Simulation summary

A defect pair of P incorporated on the Si sublattice and P incorporated on the Si sublattice in beta-silicon nitride (No. 176) (charge -1, spin 1/2, about C1 symmetry, nucleus: N with 3 Si at 1.72 to 1.74 Å, 3.04 Å from the atom with the most spin) was studied in r2SCAN on HSE06 geometries (remark: this charge is never the stable one), where its e²Qq/h (¹⁴N) equals -2.43 MHz and its local spin population from Voronoi analysis equals 0.043 electrons.